Li2BaCaP2 (P-3m1), (11-20) surface, 8.8 Å film | PBEsol | E_vac − E_VBM 3.2 eV
HfNbRh6 (P4/mmm), neutral Rh vacancy (site 2 of 2), 32-atom cell, from the pure elements | r2SCAN | energy of formation 2.8 eV